Formula  Theory  Remark  Segregation energy referenced to the identical defect in bulk WSi2 (negative values favor segregation) [eV]
diffusion of the pair of substitutional Ag and a vacancy on Si sites along the (114)[1-10] symmetric tilt grain boundary in C11b WSi2  RPBE  not checked against measurements; may be too low, as the bulk's cell is small  -3.56